Calculated properties

crystal & space group & functional & result \\
\hline
Ti$_{4}$MoSiSb$_{2}$ & I4/mcm & r2SCAN & crystal density 6.79 g/cm^3; energy above the convex hull of competing phases 41 meV/atom; cohesion energy 4.84 eV/atom; density of states at the Fermi level 0.72 per eV per atom \\
KBaBN$_{2}$ & Cmcm & PBE & formation energy -0.8 eV/atom \\
(Sr, O) defect pair in the Ga$_{22}$In$_{14}$N$_{36}$ layer (d = 6 nm) & - & VASP (PBE+U) & level position in the gap, E$_{t}$ − E$_{VBM}$ 0.3155 eV \\
Ag$_{3}$AsS$_{4}$ & Pmn2$_{1}$ & HSE06 & calculated minimum vertical gap between the valence and conduction bands 1.57 eV \\